Calculated properties

Formula	Space group	System	Theory	Barrier for electrons from InP by HSE06 [eV]	Barrier for holes from InP by HSE06 [eV]	Limiting barrier from InP by HSE06 [eV]
lithium hexafluorotitanate(10-10) surface	P-31m	against: InP	band alignment (HSE06, as a correction to r2SCAN+rVV10)	0.90	4.57	0.90
Al1 La2 O6 Sc1(11-20) surface	R-3	against: InP	band alignment (HSE06, as a correction to r2SCAN)	3.17	1.53	1.53